DFT results

amorphous HfO$_{2}$ with 6.7 OH per nm², then with OH replaced by F at 1.7 per nm², recoil ejection of HfF from the surface, kick along the outward normal to the group HfF as a whole, which has 5 Hf-O bonds to the surface and whose Hf lies 3.22 Å below the highest atom, 1.19 nm² cell at 0 K, one trajectory after a recoil of 17.91 eV, the departing fragment being the kicked atoms with any ligands that hung on them, less any that have broken away | r2SCAN molecular dynamics (remark: may be off, as the trajectory didn't conserve energy well; a learned potential made the glass) | force pulling the departing fragment back (at 133.3 fs): -0.56 eV/Å | force pulling the departing fragment back (at 164.43 fs): 1.73 eV/Å | force pulling the departing fragment back (at 198.84 fs): 0.33 eV/Å | force pulling the departing fragment back (at 236.04 fs): -0.23 eV/Å | force pulling the departing fragment back (at 272.04 fs): 1.11 eV/Å | force pulling the departing fragment back (at 305.04 fs): 0.92 eV/Å
rearranged amorphous SiO$_{2}$ with F, recoil ejection of SiF from the surface, kick along the outward normal to the group SiF as a whole, which has 3 Si-O bonds to the surface and whose Si lies 1.22 Å below the highest atom, 1.45 nm² cell at 0 K, one trajectory after a recoil of 23.14 eV, the departing fragment being the kicked atoms with any ligands that hung on them, less any that have broken away | r2SCAN molecular dynamics (remark: a learned potential made the glass) | force pulling the departing fragment back (at 5.57 fs): 9.05 eV/Å | force pulling the departing fragment back (at 11.29 fs): 10.72 eV/Å | force pulling the departing fragment back (at 18.46 fs): 7.29 eV/Å | force pulling the departing fragment back (at 26.48 fs): 6.02 eV/Å | force pulling the departing fragment back (at 37.3 fs): 5.37 eV/Å | force pulling the departing fragment back (at 50.9 fs): 2.90 eV/Å
HF-dosed clean amorphous InGaZnO$_{4}$, 7.7 HF/nm², recoil ejection of InF from the surface, kick along the outward normal to the group InF as a whole, which has 3 In-O and 2 In-F bonds to the surface and whose In lies 1.80 Å below the highest atom, 1.16 nm² cell at 0 K, one trajectory after a recoil of 8.361 eV, the departing fragment being the kicked atoms with any ligands that hung on them, less any that have broken away | r2SCAN molecular dynamics (remark: may be off, as the trajectory didn't conserve energy well; a learned potential made the glass) | force pulling the departing fragment back (at 238.3 fs): 1.65 eV/Å | force pulling the departing fragment back (at 301.3 fs): 2.79 eV/Å | force pulling the departing fragment back (at 395.8 fs): -1.00 eV/Å